Calculated properties

Formula, Case, Theory, Remark, "Linear strain dependence of the formation energy under in-plane biaxial tension on (001), defect charge +1, Fermi level pinned at the valence band edge [meV/%]", "Lowest slope of formation energy vs. tensile strain among defect orientations, uniaxial stress along [100], charge +1, Fermi level at the valence band maximum [meV/%]", "Maximum strain derivative of the defect formation energy over orientations, uniaxial tension along [100], charge state +1, Fermi level at the VBM [meV/%]"
corundum (alumina), "nearest-neighbor Ca_{Al}–Hf_{Al} pair, in its lowest form at each charge", HSE, the supercell may bias an open shell's anisotropy; not checked against measurements, -564, -228, -179